PdZn2 [Cmm2] was studied in DFT-r2SCAN, where its formation energy from the elements equals -0.45 eV per atom.
Within Meep, on r2SCAN, B2 PtSc is found to have a WGP extinction ratio at 248 nm of 37.2 dB and a wire-grid polarizer transmittance at 248 nm of 47 %.
The (114) surface of La4Cu2O [I4/mmm] was studied in r2SCAN+rVV10, where its surface energy γ equals 1.05 J m-2.
InSe3Y [R3m] was studied in r2SCAN+rVV10, where its shear modulus G equals 19 GPa and its Young's modulus equals 47 GPa.
SSc2Se [R-3m] was studied in DFT-r2SCAN, where its average volume per atom equals 19.0 Å3/atom.
HScSn [Pnma] was studied in DFT-r2SCAN, where its shear modulus G equals 28 GPa and its Young's modulus equals 73 GPa.
Within DFT-r2SCAN, Ir2Si3 [P6_3/mmc] is found to have a transport spin polarisation Pt (negative for minority spin) of 0.00 %, a lowest Drude plasma frequency in any crystal direction of 4.34 eV, an ωp (maximum over directions) of 6.48 eV, a ρ0λ of 12.3 10⁻¹⁶ Ω m², a ρλ along the best axis of 10.2 10⁻¹⁶ Ω m² and a highest ρλ among the transport axes of 21.4 10⁻¹⁶ Ω m².
Bi2SiO5 [C2/c] was studied in DFT-HSE06, where its theoretical electronic band gap equals 4.12 eV.